Formula  Symmetry  Case  Functional  Remark  Surface energy [J/m²]  expt.
Ba2PI  R-3m, No. 166  (11-20)-oriented surface, 7.0 Å thick film  r²SCAN+SOC  doubtful: it includes the strain energy of another functional's geometry  0.60  -
RaCd2Sb2  P-3m1  (10-11) surface, 11.1 Å film  r²SCAN+SOC  doubtful: it includes the strain energy of another functional's geometry  0.30  -
SrO2  C2/c, No. 15  (010)-oriented surface, 5.7 Å thick film  PBEsol  -  1.10  -
ordered Mg0.5Zn0.5Ag  Fm-3m, No. 225  (110)-oriented surface, 11.3 Å thick film  vdW-DF3-opt2  doubtful: it includes the strain energy of another functional's geometry  1.03  -
RbCuTe3  C2/c, No. 15  (001)-oriented surface, 3.8 Å thick film  r²SCAN+SOC  -  0.23  -
Sc6Zr2Ag  P-62m, No. 189  (10-10)-oriented surface, 7.3 Å thick film  WC  doubtful: it includes the strain energy of another functional's geometry  1.70  -
CsLuTe2  P6_3/mmc, No. 194  (11-20)-oriented surface, 6.6 Å thick film  PET-OMat-S (machine-learned potential)  -  0.34  -
BaZnOS  Pca21  (100) surface, 12.5 Å film  r²SCAN  -  0.42  -
ordered Mg0.4Cd0.4Hg0.2Te  Imm2, No. 44  (100)-oriented surface, 9.2 Å thick film  r²SCAN  -  0.28  -
MgY2F8  C2/m  (010) surface, 10.5 Å film  PBEsol  -  0.64  -
Mg2LaPt2  I4/mmm  (100) surface, 6.1 Å film  HSE06  doubtful: it includes the strain energy of another functional's geometry  1.08  -
SrAg5In  I-4m2  (100) surface, 10.8 Å film  HSEsol  doubtful: it includes the strain energy of another functional's geometry  0.89  -
Au4Cu  I4/mmm, No. 139  (101)-oriented surface, 11.3 Å thick film  PBEsol  -  1.34  Cu0.2Au0.8 (alloy): mean surface energy = 1.14 J/m² (1123 K)
YbPtGe  Pnma, No. 62  (010)-oriented surface, 4.4 Å thick film  HSE06  doubtful: it includes the strain energy of another functional's geometry  1.01  -
OsTe2  Pnnm  (100) surface, 5.3 Å film  MS-PBEl  doubtful: it includes the strain energy of another functional's geometry  1.71  -
Ta6VFe  I4/mmm, No. 139  (100)-oriented surface, 11.2 Å thick film  PBEsol  -  2.69  -
YGa6  P4/nbm, No. 125  (101)-oriented surface, 4.6 Å thick film  HSE06  doubtful: it includes the strain energy of another functional's geometry  0.94  -
Ag4CuIn  P3m1, No. 156  (11-20)-oriented surface, 8.8 Å thick film  HSE06  doubtful: it includes the strain energy of another functional's geometry  0.71  -
MgIrZn2  I-4m2, No. 119  (100)-oriented surface, 3.8 Å thick film  TM  doubtful: it includes the strain energy of another functional's geometry  1.45  -
PdCu3  I4/mmm, No. 139  (100)-oriented surface, 3.7 Å thick film  HISS+SOC  doubtful: it includes the strain energy of another functional's geometry  1.49  -
Au5In2Sb2  P-3m1  (10-11) surface, 13.7 Å film  r²SCAN  -  0.47  -
Pb2SnSe3  Cmmm, No. 65  (100)-oriented surface, 9.1 Å thick film  PBEsol  doubtful  0.23  -
Sc2AlNbO7  Cm, No. 8  (010)-oriented surface, 13.3 Å thick film  LDA  doubtful: it includes the strain energy of another functional's geometry  1.49  -
Ta4PtNi  P4/mcc, No. 124  (101)-oriented surface, 3.9 Å thick film  WC  doubtful: it includes the strain energy of another functional's geometry  3.00  -
UPdIn  P-62m, No. 189  (10-10)-oriented surface, 6.2 Å thick film  LDA  -  1.72  -
La3In2Ga2  C2/m, No. 12  (010)-oriented surface, 4.1 Å thick film  r²SCAN  -  0.96  -
Ba3ZnN2O  P4/mmm  (110) surface, 14.4 Å film  r²SCAN+SOC  -  0.41  -
CaCu2GeSe4  I-42m  (100) surface, 12.2 Å film  PBEsol  -  0.64  -
Au4InSn2  Pbam, No. 55  (010)-oriented surface, 15.6 Å thick film  LDA  doubtful: it includes the strain energy of another functional's geometry  0.78  -
Cs3Te2Se2  P-1, No. 2  (110)-oriented surface, 13.1 Å thick film  OFR2  doubtful: it includes the strain energy of another functional's geometry  0.12  -
Rh4Ni  I4/m  (110) surface, 12.5 Å film  HSEsol  doubtful: it includes the strain energy of another functional's geometry  2.98  -
AlTiSiN  P6_3mc, No. 186  (10-10)-oriented surface, 9.8 Å thick film  PBEsol  doubtful: the cells may differ in a second way, such as a distortion that only some of them made, so their differences needn't come from the stated change  1.44  -